1. Hf3SnC (Cmcm, #63), (010) surface: DFT (PBEsol) surface energy 1.9 J/m2
2. LaScSe3 (Pnma, #62), (101) surface: r2SCAN meta-GGA surface energy 0.4 J/m2
3. K3SbSeS3 (R3c, #161), (11-23) surface: r2SCAN meta-GGA (remark: perhaps lowered by a distortion) surface energy 0.3 J/m2
4. Hf3Re (Immm), (001) surface: r2SCAN meta-GGA surface energy 2.4 J/m2
5. Be8Cd8Si16BiAs31 (P1, #1), (110) surface: r2SCAN meta-GGA (remark: may be polar) surface energy 0.7 J/m2
6. Zr4Cu2O (Fd-3m), (111) surface: r2SCAN+rVV10 surface energy 2.1 J/m2
7. MgInF5 (C2/c, #15), (10-2) surface: r2SCAN meta-GGA surface energy 0.2 J/m2
8. Cd2SnAs4 (Pnma), (102) surface: r2SCAN meta-GGA surface energy 0.5 J/m2
9. anti-Ruddlesden–Popper Ca4As2O, (101) surface: r2SCAN+rVV10 surface energy 0.9 J/m2
10. PtBiSb (P2_13, #198), (110) surface: r2SCAN+rVV10 surface energy 1.1 J/m2
11. ditellurium pentoxide (Te2O5) (P2_1, #4), (001) surface: r2SCAN+rVV10 surface energy 0.7 J/m2
12. Gd4Sb3 (I-43d), (100) surface: r2SCAN+rVV10 surface energy 1.1 J/m2
13. OsBe7Ge8As16 (P1, #1), (001) surface: r2SCAN meta-GGA surface energy 0.8 J/m2
14. NiVTe2 (P-3m1, #164), (01-11) surface: r2SCAN meta-GGA surface energy 0.5 J/m2
15. NaAg5 (P6/mmm, #191), (10-10) surface: r2SCAN meta-GGA surface energy 0.7 J/m2
16. WZ gallium arsenide, (11-20) surface: r2SCAN+rVV10 surface energy 0.8 J/m2; vs experiment: GaAs (F-43m): surface energy 0.76 J/m² ((110) face, fracture surface energy)
17. RuIr2Si2 (P-3m1, #164), (01-11) surface: r2SCAN meta-GGA surface energy 2.2 J/m2
18. Tb2PdAg (Fm-3m, #225), (110) surface: r2SCAN meta-GGA surface energy 1.0 J/m2
19. TaBe2 (Fd-3m, #227), (111) surface: r2SCAN meta-GGA surface energy 2.7 J/m2
20. Ni2SnSe3 (P-3m1, #164), (01-11) surface, spin-restricted: DFT-LDA surface energy 0.6 J/m2
21. AgSbTe (Pnma, #62), (201) surface: r2SCAN+rVV10 (remark: perhaps lowered by a distortion) surface energy 0.3 J/m2
22. Gd2GeB2O8 (P2_1/c, #14), (10-1) surface: r2SCAN meta-GGA surface energy 0.7 J/m2
23. Sb3Te2 (P-3m1), (0001) surface: r2SCAN meta-GGA surface energy 0.1 J/m2
24. Y2Ni5Cu5 (Pmmm), (011) surface, no spin: RPBE surface energy 1.4 J/m2